DFT results

We ran HSE06 on In4NSbPAs [Cm] and found that its enthalpy of mixing ΔH_mix from the Cm end members In4NP2As and In4NSb2As is -5.860 meV atom⁻¹.